With DD-r²SCAN, we obtain for an O vacancy defect (v_{O}) in monoclinic hafnium oxide [P2_1/c, monoclinic] (on the O site with 4 Hf neighbours at a mean 2.20 Å, net spin 1 μB at charge -1 and 2 μB at charge -2) (remark: the spin is unsure) a (-1/-2) CTL above the VBM of 6.16 eV and a (-1/-2) CTL below the CBM of 0.42 eV.
With r²SCAN with HSE06 band edges, we obtain for substitutional Y on the C site (Y_{C}) in 4H-silicon carbide (on the 2a site with 4 Si neighbours at a mean 1.89 Å) (remark: an unsure finite-size correction; less sure for a partly filled d or f shell; the host's gap may be too narrow; this method missed its lab check) a (+4/+3) CTL above the VBM of 0.63 eV, a (+4/+3) CTL below the CBM of 2.50 eV, a (+3/+2) CTL above the VBM of 1.27 eV and a (+3/+2) CTL below the CBM of 1.87 eV.